Simulation summary

Calculations on stannite Cu2CdSiTe4 (space group I-42m) with ensemble Monte Carlo (on r²SCAN's valleys corrected by HSE06) yield a percentage fall in electron velocity from its maximum on doubling the field of 19 %, an electron vd,max of 0.81 10⁷ cm/s, a field required for 90% of maximum electron velocity of 11 kV/cm, a Monte Carlo electron mobility along the field of 1000 cm²/Vs, an average energy per electron in an electric field of 20 kV/cm of 0.164 eV and an electron v_avg from x = 0 to 50 nm under an applied field of 20 kV/cm of 0.99 10⁷ cm/s.

With ensemble Monte Carlo (on r²SCAN's valleys corrected by HSE06), we obtain for Hg2 Mg3 Se5 (space group I-4m2) a percentage fall in electron velocity from its maximum on doubling the field of 24 %, an electron vd,max of 1.57 10⁷ cm/s, a field required for 90% of maximum electron velocity of 35 kV/cm, a Monte Carlo electron mobility along the field of 510 cm²/Vs, an electric field at peak electron drift velocity of 49 kV/cm and an average energy per electron in an electric field of 100 kV/cm of 0.724 eV.

With ensemble Monte Carlo (on r²SCAN's valleys corrected by HSE06), we obtain for Li2SiS3 (space group Cmc21) (remark: with couplings borrowed from higher states) a percentage fall in electron velocity from its maximum on doubling the field of 8 %, an electron vd,max of 0.88 10⁷ cm/s, a field required for 90% of maximum electron velocity of 390 kV/cm, a Monte Carlo electron mobility along the field of 58 cm²/Vs, an average energy per electron in an electric field of 100 kV/cm of 0.049 eV and an electron v_avg from x = 0 to 50 nm under an applied field of 100 kV/cm of 0.416 10⁷ cm/s.

Calculations on zinc chromate(VI) (space group Cmcm) with ensemble Monte Carlo (on r²SCAN's valleys corrected by HSE06) yield a percentage fall in electron velocity from its maximum on doubling the field of 10 %, an electron vd,max of 0.58 10⁷ cm/s, a field required for 90% of maximum electron velocity of 960 kV/cm, a Monte Carlo electron mobility along the field of 11 cm²/Vs, an average energy per electron in an electric field of 300 kV/cm of 0.051 eV and an electron v_avg from x = 0 to 50 nm under an applied field of 300 kV/cm of 0.26 10⁷ cm/s.

With ensemble Monte Carlo (on r²SCAN's valleys corrected by HSE06), we obtain for chalcopyrite zinc silicon diarsenide (space group I-42d) a percentage fall in electron velocity from its maximum on doubling the field of 8 %, an electron vd,max of 0.78 10⁷ cm/s, a field required for 90% of maximum electron velocity of 59 kV/cm, a Monte Carlo electron mobility along the field of 260 cm²/Vs, an average energy per electron in an electric field of 100 kV/cm of 0.239 eV and an electron v_avg from x = 0 to 50 nm under an applied field of 100 kV/cm of 0.91 10⁷ cm/s.

Calculations on chalcopyrite copper gallium ditelluride with ensemble Monte Carlo (on r²SCAN's valleys corrected by HSE06) yield a percentage fall in electron velocity from its maximum on doubling the field of 17 %, an electron vd,max of 0.68 10⁷ cm/s, a field required for 90% of maximum electron velocity of 2.4 kV/cm, a Monte Carlo electron mobility along the field of 3500 cm²/Vs, an average energy per electron in an electric field of 20 kV/cm of 0.205 eV and an electron v_avg from x = 0 to 50 nm under an applied field of 20 kV/cm of 1.46 10⁷ cm/s.

With ensemble Monte Carlo (on r²SCAN's valleys corrected by HSE06), we obtain for Cs1 Cu1 Mg1 S2 (space group Cmme) (remark: with imaginary phonons left out) a percentage fall in electron velocity from its maximum on doubling the field of 23 %, an electron vd,max of 0.96 10⁷ cm/s, a field required for 90% of maximum electron velocity of 170 kV/cm, a Monte Carlo electron mobility along the field of 52 cm²/Vs, an electric field at peak electron drift velocity of 220 kV/cm and an average energy per electron in an electric field of 100 kV/cm of 0.064 eV.

With ensemble Monte Carlo (on r²SCAN's valleys corrected by HSE06), we obtain for Cd1 Mg1 Te2 (space group P-4m2) a percentage fall in electron velocity from its maximum on doubling the field of 23 %, an electron vd,max of 1.44 10⁷ cm/s, a field required for 90% of maximum electron velocity of 23 kV/cm, a Monte Carlo electron mobility along the field of 610 cm²/Vs, an electric field at peak electron drift velocity of 31 kV/cm and an average energy per electron in an electric field of 100 kV/cm of 0.784 eV.

With ensemble Monte Carlo (on r²SCAN's valleys corrected by HSE06), we obtain for delafossite copper(I) gallium oxide (remark: with imaginary phonons left out) a percentage fall in electron velocity from its maximum on doubling the field of 48 %, an electron vd,max of 1.82 10⁷ cm/s, a field required for 90% of maximum electron velocity of 170 kV/cm, a Monte Carlo electron mobility along the field of 340 cm²/Vs, an electric field at peak electron drift velocity of 220 kV/cm and an average energy per electron in an electric field of 300 kV/cm of 0.934 eV.

With ensemble Monte Carlo (on r²SCAN's valleys corrected by HSE06), we obtain for Cs1 Te3 Y1 Zn1 (space group Cmcm) (remark: with couplings borrowed from higher states) a percentage fall in electron velocity from its maximum on doubling the field of 26 %, an electron vd,max of 0.90 10⁷ cm/s, a field required for 90% of maximum electron velocity of 71 kV/cm, a Monte Carlo electron mobility along the field of 120 cm²/Vs, an electric field at peak electron drift velocity of 96 kV/cm and an average energy per electron in an electric field of 100 kV/cm of 0.228 eV.

Calculations on As1 Be1 Li1 (space group P4/nmm) with ensemble Monte Carlo (on r²SCAN's valleys corrected by HSE06) yield a percentage fall in electron velocity from its maximum on doubling the field of 20 %, an electron vd,max of 1.50 10⁷ cm/s, a field required for 90% of maximum electron velocity of 69 kV/cm, a Monte Carlo electron mobility along the field of 340 cm²/Vs, an average energy per electron in an electric field of 100 kV/cm of 0.151 eV and an electron v_avg from x = 0 to 50 nm under an applied field of 100 kV/cm of 1.57 10⁷ cm/s.

With ensemble Monte Carlo (on r²SCAN's valleys corrected by HSE06), we obtain for In2 O6 Sn1 Zn1 (space group R3) a percentage fall in electron velocity from its maximum on doubling the field of 31 %, an electron vd,max of 2.76 10⁷ cm/s, a field required for 90% of maximum electron velocity of 220 kV/cm, a Monte Carlo electron mobility along the field of 310 cm²/Vs, an electric field at peak electron drift velocity of 290 kV/cm and an average energy per electron in an electric field of 300 kV/cm of 1.063 eV.